With r2SCAN meta-GGA, we obtain for an O atom (neighbours Ga at 1.86 Å (which has 3 O), Zn at 2.06 Å (5 O), Zn at 2.16 Å (4 O), In at 2.19 Å (5 O); 2.7 Å from the defect) at interstitial H (charge -1; as H on metal; nearest metals Ga at 1.6 Å, Ga at 2.5 Å, In at 2.7 Å, Ga at 3.2 Å and Ga at 3.8 Å) in amorphous InGaZnO4 of low density (5.24 g/cm³) (remark: such values missed their lab check; a learned potential made the glass; usually not the lowest form at this charge) an oxygen-17 quadrupolar coupling C_Q of 4.69 MHz and an EFG asymmetry parameter η of 0.41.